DFT results

crystal  case  functional  remark  thermochemical threshold energy at 0 K [eV]
the gas-phase dissociative electron attachment e⁻ + AlMe(NMe2)2 → Al(NMe2)2 + CH3⁻  -  PBE0-D3(BJ)//ωB97X-D3(BJ)  not checked against measurements  3.53
gas-phase ion-pair formation e⁻ + Si(NMe2)(OH) → Si(OH)⁺ + NMe2⁻ + e⁻  -  CCSD(T)//ωB97X-D3(BJ)  not checked against measurements  10.18
the gas-phase dissociative electron attachment e⁻ + GeMe2(OMe) → GeMe(OMe) + CH3⁻  -  PBE0-D3(BJ)//ωB97X-D3(BJ)  not checked against measurements  1.67
process RhI2(g) + e⁻ → RhI(g) + I⁺(g) + 2e⁻  -  r2SCAN-D4//ωB97X-D3(BJ)  not checked against measurements; includes a large, rough spin-orbit shift; a ground state's spin is unsure  12.76
gas-phase dissociative ionization e⁻ + CH2=CMeCOOMe → CH3C(CH2)CO⁺ + OCH3 + 2 e⁻  parent molecule: methyl methacrylate  B2GP-PLYP-D3(BJ)//ωB97X-D3(BJ)  this method's mean absolute error is over its lab check's limit  10.78
W(CF3)Cl4⁻ + Cl dissociation channel of electron attachment to an isolated W(CF3)Cl5 molecule  -  B2GP-PLYP-D3(BJ)//ωB97X-D3(BJ)  not checked against measurements  -1.25
gas-phase electron-impact dissociative ionization e + AlH(CF3) → Al(CF3)⁺ + H + 2e  -  PBE0-D3(BJ)//ωB97X-D3(BJ)  not checked against measurements  10.40
gas-phase dissociative electron attachment e⁻ + La(tBu)Cl2 → LaCl2⁻ + tBu  -  B2GP-PLYP-D3(BJ)//ωB97X-D3(BJ)  not checked against measurements  1.26
gas-phase ion-pair dissociation e⁻ + CHFClBr → CHClBr⁺ + F⁻ + e⁻  -  PBE0-D3(BJ)//ωB97X-D3(BJ)  not checked against measurements  9.47
gas-phase dissociative electron attachment e⁻ + Si(NMe2)3(OEt) → Si(NMe2)3 + OEt⁻  -  B2GP-PLYP-D3(BJ)//ωB97X-D3(BJ)  not checked against measurements  3.57
gas-phase dissociative ionization e⁻ + ZnMe(NHtBu) → Zn(NHtBu)⁺ + CH3 + 2 e⁻  -  PBE0-D3(BJ)//ωB97X-D3(BJ)  not checked against measurements  10.47
gas-phase dissociative ionization e⁻ + Sb(vinyl)3 → Sb(vinyl)2⁺ + C2H3 + 2 e⁻  -  ωB97M-V//ωB97X-D3(BJ)  not checked against measurements  9.88
gas-phase dissociative ionization e⁻ + SiMe(OH)2 → Si(OH)2⁺ + CH3 + 2 e⁻  -  ωB97M-V//ωB97X-D3(BJ)  not checked against measurements  10.70
gas-phase DEA pathway from Zn(SiH3)2 to the fragment anion SiH3⁻ and its neutral counterpart Zn(SiH3)  -  CCSD(T)//ωB97X-D3(BJ)  not checked against measurements  1.52
the gas-phase ion-pair formation e⁻ + Al(iPr)Cl2 → AlCl2⁻ + iPr⁺ + e⁻  -  r2SCAN-D4//ωB97X-D3(BJ)  not checked against measurements  8.12
gas-phase EI fragmentation pathway CF3CH2OCF2CHF2 + e⁻ → [CF3CH2OCF2]⁺ + CHF2 + 2e⁻  parent molecule: 1,1,2,2-tetrafluoroethyl 2,2,2-trifluoroethyl ether  r2SCAN-D4//ωB97X-D3(BJ)  -  11.31
gas-phase dissociative electron attachment e⁻ + AlH2(NEtMe) → AlH(NEtMe) + H⁻  -  B2GP-PLYP-D3(BJ)//ωB97X-D3(BJ)  not checked against measurements  3.07
the gas-phase dissociative electron attachment e⁻ + SiMe → Si⁻ + CH3  -  CCSD(T)//ωB97X-D3(BJ)  not checked against measurements  1.52
gas-phase dissociative ionization e⁻ + SiCl2(NEtMe) → SiCl2⁺ + NEtMe + 2 e⁻  -  r2SCAN-D4//ωB97X-D3(BJ)  not checked against measurements  11.64
gas-phase EI fragmentation pathway Rh(SiH3)(CO)2 + e⁻ → [Rh(CO)2]⁺ + SiH3 + 2e⁻  -  CCSD(T)//ωB97X-D3(BJ)  not checked against measurements; a ground state's spin is unsure  10.79
gas-phase dissociative electron attachment e⁻ + Ta(NEt2)3 → Ta(NEt2)2 + NEt2⁻  -  B2GP-PLYP-D3(BJ)//ωB97X-D3(BJ)  not checked against measurements  3.11
the gas-phase dissociative ionization e⁻ + Mo(CO)2(PMe3) → Mo(CO)(PMe3)⁺ + CO + 2 e⁻  -  PBE0-D3(BJ)//ωB97X-D3(BJ)  not checked against measurements  8.24
dissociative electron attachment to gas-phase Pt(CO)2(NH3) producing Pt(CO)2⁻ and NH3  -  CCSD(T)//ωB97X-D3(BJ)  not checked against measurements  -0.46
gas-phase dissociative electron attachment e⁻ + SiHMe(OEt)2 → SiMe(OEt)2⁻ + H  -  r2SCAN-D4//ωB97X-D3(BJ)  not checked against measurements  2.86
gas-phase dissociative electron attachment e⁻ + TiCl(OMe)2 → Ti(OMe)2 + Cl⁻  -  PBE0-D3(BJ)//ωB97X-D3(BJ)  not checked against measurements  1.35
dissociative electron ionisation of isolated NiCl2(C2H4) (products: NiCl2, C2H4⁺, 2 e⁻)  -  CCSD(T)//ωB97X-D3(BJ)  not checked against measurements  11.11
gas-phase dissociative electron attachment e⁻ + SiMe(OH)2 → Si(OH)2 + CH3⁻  -  CCSD(T)//ωB97X-D3(BJ)  not checked against measurements  1.62
gas-phase electron-impact dissociative ionization e + PHF2 → PHF⁺ + F + 2e  -  r2SCAN-D4//ωB97X-D3(BJ)  not checked against measurements  14.70
gas-phase ion-pair formation e⁻ + Ta(O)H(OiPr)2 → TaO(OiPr)2⁺ + H⁻ + e⁻  -  B2GP-PLYP-D3(BJ)//ωB97X-D3(BJ)  not checked against measurements  9.80
dissociative electron attachment to gas-phase InFI2 yielding F⁻ and InI2  -  CCSD(T)//ωB97X-D3(BJ)  not checked against measurements  1.16
gas-phase dissociative ionization e⁻ + pyrazine → C4H3N2 (SMILES [c]1cnccn1) + H⁺ + 2 e⁻  -  r2SCAN-D4//ωB97X-D3(BJ)  -  17.95
gas-phase dissociative electron attachment e⁻ + AlH2(NEtMe) → AlH2 + NEtMe⁻  -  ωB97M-V//ωB97X-D3(BJ)  not checked against measurements  3.51